Simulation summary

We ran DFT (r2SCAN) on interstitial oxygen adjacent to the carbon self-interstitial (O_i–C_i) in 4H-carborundum (net spin 1 μB at charge +1 and 0 μB at charge 0) (remark: such values missed their lab check) and found that its reorganisation energy λ for q = +1, starting at the q = 0 equilibrium geometry is 0.85 eV, its Huang–Rhys factor in charge state +1, starting from the geometry of charge state 0 is 20, its effective phonon energy ħΩ in charge state +1, along the +1/0 configuration coordinate is 39 meV, its reorganisation energy λ for q = 0, starting at the q = +1 equilibrium geometry is 0.59 eV, its Huang–Rhys factor in charge state 0, starting from the geometry of charge state +1 is 10 and its effective phonon energy ħΩ in charge state 0, along the +1/0 configuration coordinate is 52 meV.

We ran r2SCAN on HSE06 geometries on a zirconium substitutional (Zr_C) in cubic diamond (carbon) (charge -1, spin 1/2, about D2d symmetry, nucleus: C with 4 C at 1.49 to 1.57 Å, 2.58 Å from the atom with the most spin, mean of 4 alike) (remark: in a test radical the isotropic part was over 25% off the all-electron value) and found that its ¹³C Fermi contact term a is -1.97 MHz and its axial component b of the carbon-13 hyperfine tensor (A∥ = a + 2b) is 0.58 MHz.

When the band of the rock of CH3 bonded to C (mixed with the C-C stretch of CH3 bonded to C; the 3rd highest in wavenumber of 5 such; 4 modes per cell) at the reacting site after the step SiH3(NiPr2) → SiH3* + NiPr2* on bare Ru(0001) (1.0 nm² cell) is calculated with r2SCAN+rVV10 (remark: such values missed their lab check in r2SCAN+rVV10; the product may have lower forms), the intensity-weighted band center in the harmonic approximation is 905 cm⁻¹ and the harmonic vibrational frequency upon H-to-D isotopic substitution is 683 cm⁻¹.

When cleavage of SiH3Cl* into SiH2Cl* + H* on a tetragonal MoSi2(112) slab terminated by Si and pre-covered by 1.8 C6H6 per nm² (1.65 nm² cell) is calculated with RPBE//rev-vdW-DF2 (remark: an adsorbed state may be short-lived; DFT didn't follow the whole path), the reverse activation energy relative to the separately adsorbed products is 1.15 eV.

When Si2H6 adsorbed on the Si-terminated (112) surface of tetragonal WSi2 precovered with Si at 9.6 nm⁻² (1.24 nm² cell) is calculated with rev-vdW-DF2 (remark: the surface itself rearranges), the max. Si-H bond length (adsorbate) is 1.50 angstrom and the intra-adsorbate Si–Si bond length is 2.35 angstrom.

When a substitutional titanium impurity at the hafnium site adjacent to a substitutional boron impurity at the silicon site (Ti_Hf–B_Si) in zircon-type hafnium orthosilicate (charge 0, spin 1/2, about Cs symmetry, nucleus: Ti with 8 O at 1.98 to 2.28 Å, part of the defect, 2.03 Å from the atom with the most spin) is calculated with hybrid DFT (HSE06) (remark: a lower, rearranged state exists), the ∫(ρ↑ − ρ↓) dV over the atom's Voronoi cell is -0.033 electrons, the s-orbital spin population in the atom's PAW sphere is -0.002 electrons, the net p-electron spin within the atom's projector augmented-wave sphere is -0.003 electrons and the d contribution to the site's PAW-sphere spin magnetisation is -0.034 electrons.

We ran r2SCAN-D4/SMD//B3LYP-D4 on the In-As hydrolysis step in acidic wet etching of InAs (modeled by the InCl2(H2O)-AsH2 cluster) with aqueous H3O⁺ (3 further explicit waters, etchant at 1 mol/L, hydrolysis) (remark: this method missed its lab check; the change with temperature is unreliable; the metal has fewer neighbors than in many solids, so may react far more easily than its film; the metal may hold too few waters; ωB97M-V's barriers on metals are below measured ones) and found that its log10 of the Eyring rate constant per bond (s⁻¹) at 80 °C and 1 M etchant is 2.2 and its log10 of the Eyring rate constant per bond (s⁻¹) at 160 °C and 1 M etchant is 2.4.

When a Ga atom (bonded to 4 O at 1.81 to 2.19 Å; 3.0 Å from the defect's centre; 4.3 Å into the β-Ga2O3 from the interface) at an O vacancy (charge +2; 3.1 Å into the β-Ga2O3 from the interface) in a stack of Al2O3 (amorphous) on Ga2O3(-201) (β phase) is calculated with HSE06 ΔSCF (remark: atoms' shifts narrowly missed their lab check; one small model of the interface; the glass has partly ordered), the EB shift of Ga 2p referenced to the mean line in β-Ga2O3 without the defect is 1.10 eV.

We ran RPBE//rev-vdW-DF2 on the reaction CO* → C* + O* on Si/Ti-terminated C54-TiSi2(131) (axes a < b < c) (remark: not checked against measurements; the surface itself rearranges) and found that its energy change of the surface reaction, each species adsorbed on its own is -0.83 eV.

We ran TASK on interstitial O near the interfaces of the Si(001)/SiO2/HfO2 stack (0.9 Å into the amorphous HfO2 from interface 2, the first interface of SiO2 with HfO2, bonded to 1 Hf + 1 O + 1 Si at charge 0, bonded to 1 Hf + 2 Si at charge -2) (remark: one site in one model; includes a wider rearrangement of the stack; the defect moves or rebonds away from this site; not converged with the cell's size; its depth differs with its charge; the same calculation in HSE06 missed its lab check) and found that its U_eff = E(q+1) + E(q−1) − 2E(q) at q = -1 is -2.19 eV.

When Ag on Zn's site next to Al on Zn's site in wurtzite ZnO [P63mc] (charge +1, C1 symmetry) is calculated with DFT (r2SCAN), the ⟨d(Al–O)⟩ over 4 O neighbors of the defect Al is 1.784 angstrom and the total magnetic moment (spin contribution) is 1 μB.

We ran HISS on F at a regular Si–Si bond near the interface of SiO2 on Si0.5Ge0.5(001) held at the Si lattice constant by strain (1.6 Å into the Si0.5Ge0.5 from interface 1) (remark: one site in one model; its depth differs with its charge; not checked against measurements) and found that its F binding energy Eb (free-atom reference, positive if bound, EF at the Si0.5Ge0.5 CBM) is 4.04 eV.

We ran r2SCAN on r2SCAN+rVV10 geometries on a Cl atom (bonded to Ge of the surface) of reacted BCl3 (split into BCl2HO (with OH from the slab, with no bond to the surface) and Cl (on Ge)) on Ge(100)-(2×1), with one OH and one H on each dimer, and every OH on the same side of the row (coverage 0.78 per nm²) (remark: other products may be lower) and found that its ground-state q_Bader(Cl) is -0.56 e, its final-state Bader charge of Cl, including the core-hole charge is 0.07 e and its gain in QTAIM electron population of the adsorbate due to the core hole (exaggerates the charge transfer) is 0.34.

When the aqueous cleavage of the Si-N bond of Si(OSi(OH)3)(OH)2-NHSiH3 (a cluster model of nitride with silica on it) by HO2⁻ (keeping its O-O bond) (3 further explicit waters, etchant at 1 mol/L, associative path) is calculated with r2SCAN-D4/SMD//B3LYP-D4 (remark: this method missed its lab check; the change with temperature is unreliable; ωB97M-V's Si-N barriers are far below those from measured etch rates), the log10 of the Eyring rate constant per bond (s⁻¹) at 80 °C and 1 M etchant is 7.3.

We ran r2SCAN with HSE06 band edges on a substitutional carbon impurity at the oxygen site (C_O) in normal spinel magnesium aluminum oxide (in the growth that favours it most, with chemical potentials relative to the elements of 0 eV for C and -5.36 eV for O) (remark: an unsure finite-size correction; not checked against measurements) and found that its formation energy at the VBM for charge state +6 is -7.33 eV and its formation energy at the VBM for charge state +5 is -5.46 eV.

We ran G0W0@ωB97X-D3(BJ)//ωB97X-D3(BJ) on gaseous CrH2 (name: chromium dihydride) (remark: not checked against measurements) and found that its binding energy of occupied level 1 counted down from the HOMO, degenerate levels counted once is 9.0 eV, its binding energy of occupied level 2 counted down from the HOMO, degenerate levels counted once is 9.7 eV, its binding energy of occupied level 3 counted down from the HOMO, degenerate levels counted once is 9.8 eV, its binding energy of occupied level 4 counted down from the HOMO, degenerate levels counted once is 10.0 eV, its binding energy of occupied level 5 counted down from the HOMO, degenerate levels counted once is 10.2 eV and its binding energy of occupied level 6 counted down from the HOMO, degenerate levels counted once is 10.8 eV.

We ran harmonic transition-state theory on r2SCAN+rVV10//rev-vdW-DF2 on H2O2* decomposition to 2 OH* on the (110) surface of molybdenum already carrying 2.3 cyclopentadienyl (Cp) groups per square nanometer (1.75 nm² cell) (remark: the same calculation in rev-vdW-DF2 missed its lab check on clean surfaces' barriers; no saddle, as the path falls straight to the products; may be too fast, as any rise to the separated fragments isn't counted; a reactant or product has no intact minimum) and found that its log10 of the reverse rate coefficient in s⁻¹ per surface site at 300 °C, for unit coverages of the reacting species is -33.8.

We ran RPBE on r2SCAN geometries on Re on W's site in amorphous Ni55W45 (mean over sites) (remark: not checked against measurements; a learned potential made the glass; only 1 site gave a value) and found that its substitution energy with bulk Re and bulk W as reference states is -0.05 eV.

We ran LAK on r2SCAN geometries on an O atom (bonded to 2 In and 1 Ga; to 2 In and 2 Ga without the defect; 2.51 Å from the defect) at an O vacancy with one H 3.5 Å away (charge -1; as H on metal; the missing O was bonded to 2 In and 1 Ga; the metals nearest to the vacant site are In at 1.7 Å, In at 1.8 Å, In at 2.1 Å, In at 3.0 Å and In at 3.6 Å) in a-InGaZnO (In:Ga:Zn = 4:1:1) (remark: such values missed their lab check; a learned potential made the glass; it may ionize in a larger cell; metals trap two of the electrons, and in HSE06 such forms are almost never as stable as charge +1) and found that its oxygen-17 quadrupolar coupling C_Q is 4.27 MHz.

We ran transition-state theory on r2SCAN+rVV10 on one Ar atom in Si-rich a-SiN:H with 13 at.% H (Si52N56H16 model) (at one cell's bottleneck, in a ring of 6 Si and 4 N atoms, centred 1.83 Å from the nearest atom of the undisturbed glass, closest contact Ar to N 2.42 Å) (remark: not checked against measurements; the glass is a bond-switching model; uncertain by an order of magnitude or more; a real film may be far more permeable) and found that its common logarithm of that cell's permeation coefficient in mol/(m s Pa) for a dilute gas at 25 °C is -98.6, its common logarithm of that cell's permeation coefficient in mol/(m s Pa) for a dilute gas at 200 °C is -67.4 and its common logarithm of that cell's permeation coefficient in mol/(m s Pa) for a dilute gas at 400 °C is -51.6.

When gaseous ZnCl2(NMe3) (name: dichloro(trimethylamine)zinc) is calculated with binary-encounter-Bethe (BEB) theory on G0W0 levels//ωB97X-D3(BJ) (remark: not checked against measurements), the position of the maximum in the electron ionisation cross-section is 78 eV.

When the band of the Ge-P stretch of PH2 bonded to Ge (one mode per cell) at the reacting site after the step PH3(g) → PH2* + H* (at the two atoms of one dimer (bare Ge and bare Ge)) on clean 2×1-reconstructed Si(001) surface (2.4 nm² cell) is calculated with DFT-PBEsol (remark: not checked against measurements; the product may have lower forms), the IR intensity per cell from the dynamic dipole normal to the surface is 0.8 km/mol.

When a substitutional lithium impurity at the gallium site adjacent to a substitutional aluminum impurity at the gallium site (Li_Ga–Al_Ga) in β-gallia [C2/m] (charge +1, spin 3/2, on the Ga site with 4 O at a mean 1.84 Å and the Ga site with 6 O at a mean 2.00 Å, about C1 symmetry, nucleus: O with 3 Ga at 1.85 to 2.00 Å, 4.98 Å from the atom with the most spin) is calculated with hybrid DFT (HSE06) (remark: the ground state is unsure), the a_iso(¹⁷O) is -12.2 MHz, the ¹⁷O anisotropic hfi parameter (A∥ − a)/2 is -8.27 MHz, the ¹⁷O quadrupolar coupling constant CQ is 3.17 MHz, the asymmetry parameter η is 0.11, the ∫(ρ↑ − ρ↓) dV over the atom's Voronoi cell is 0.140 electrons and the s-orbital spin population in the atom's PAW sphere is 0.005 electrons.

When interstitial boron (B_i) in cubic ordered Mg0.75Cd0.25Te [P-43m] (an ordered alloy) is calculated with r2SCAN+rVV10 with HSE06 band edges (remark: a lower state may be missing), the zero-phonon line for hole capture in charge state 0 is 1.66 eV, the lattice reorganization energy λ (h⁺ capture, initial q = 0) is 0.80 eV and the emission FWHM at 300 K for hole capture in charge state 0 is 0.50 eV.

When an O atom (bonded to 2 In and 1 Ga; 3.96 Å from the defect) at an O vacancy with one H 2.2 Å away (charge -1; as H on metal; the missing O was bonded to 2 Ga and 1 Zn; the metals nearest to the vacant site are Ga at 1.6 Å, Ga at 1.6 Å, Zn at 2.1 Å, Ga at 3.2 Å and Zn at 3.4 Å) in a-InGaZnO4 (cooling rate 3 K/ps) is calculated with LAK on r2SCAN geometries (remark: such values missed their lab check; a learned potential made the glass; metals trap two of the electrons, and in HSE06 such forms are almost never as stable as charge +1), the oxygen-17 quadrupolar coupling C_Q is 5.33 MHz.

When a C atom (in C5H7O2; bonded to O and 2 C; one of 2 alike) of reacted acetylacetone (enol) (split into C5H7O2 (on In) and H (on O)) on surface-fluorinated bixbyite In2O3(111) (3.4 F_br/nm²) (coverage 0.56 per nm²) is calculated with PBEsol ΔSCF on r2SCAN+rVV10 geometries (remark: its lab check passed, but had no case like this; other products may be lower), the C 1s BE (vs. E_vac of the adsorbate-free surface, one-point calibration to experiment) is 292.24 eV.

We ran PW6B95-D3(BJ)//ωB97X-D3(BJ) on the gas-phase protolysis Ir(MeCp)(cod) + N2H4 → Ir(NH2NH)(cod) + MeCpH (MeCpH: 1-methylcyclopentadiene, cod: 1,5-cyclooctadiene) (remark: the same calculation in ωB97M-V missed its lab check on activation energies; the saddle lies below the separated products) and found that its activation enthalpy at 298 K relative to the separated reactants on the singlet surface is 128.1 kJ/mol.

When a perovskite SrZrO3 supercell of 8 formula units with 1 Sr replaced by Bi and another 1 by Na (lowest arrangement found, stress-free, space group P1, pseudocubic axes a ≤ b ≤ c) is calculated with r2SCAN+rVV10 (remark: this method missed its lab check; functionals give different space groups; the cell is polar, so this may be a frozen ferroelectric's response; its force constants are noisier than usual), the soft-mode wavenumber along a is 100 cm⁻¹, the frequency of the soft mode polarized along b is 47 cm⁻¹, the soft TO mode frequency for E ∥ c is 54 cm⁻¹, the a-axis soft-mode contribution normalized to the a-axis ionic dielectric constant is 0.11, the proportion of the ionic dielectric response along b arising from the soft phonon is 0.34 and the proportion of the ionic dielectric response along c arising from the soft phonon is 0.17.

We ran rev-vdW-DF2 on an ordered monolayer of the phosphonic acid C11H26NO3P (R-PO(OH)2 → RPO3H* + H*, R = 11-aminoundecyl, H* on a surface anion) on bare rutile TiO2(110) (2.61 molecules per nm², 1 per cell) (remark: this kind of calculation missed its lab check; sensitive to the slab's thickness) and found that its adlayer thickness from the outermost atom of the uncoated surface to that of the adsorbates, disregarding hydrogen is 8.9 angstrom.

When the reaction SiH3CH3* → CH3* + SiH3* on Co/Si-terminated CoSi(100) precovered with 1.9 (EtCp) per nm² (1.56 nm² cell) is calculated with harmonic transition-state theory on RPBE//rev-vdW-DF2, the log10 of the reverse rate coefficient in s⁻¹ per surface site at 300 °C, for unit coverages of the reacting species is 3.9 and the log10 of the reactive sticking probability at 300 °C, assuming no blocking by the layer is -10.9.

When a substitutional tin impurity at the arsenic site (Sn_As) in gallium(III) arsenide (charge +1, 2 unpaired electrons) is calculated with DFT (r2SCAN) (remark: rough, as its electronic state depends on the k-points; sensitive to a small gap between the defect's levels), the radial force constant of the shortest Sn–Ga pair is 7.9 eV/Å² and the Sn–Ga stretching force constant for the 2nd to 4th nearest Ga atoms is 4.4 eV/Å².

When the etch step (*N)2(*NH)SiF + HF(g) → (*N)(*NH)SiF2 + *NH (HF breaking the Si-N back bond (to *N)) on β-Si3N4(0001) with 6.0 F and 6.0 NH per nm² (1.50 nm² cell) is calculated with rev-vdW-DF2//r2SCAN+rVV10 (remark: r2SCAN+rVV10 missed its lab check on barriers), the forward barrier from the adsorbed state is 1.04 eV and the barrier height relative to the separated reactants is 0.87 eV.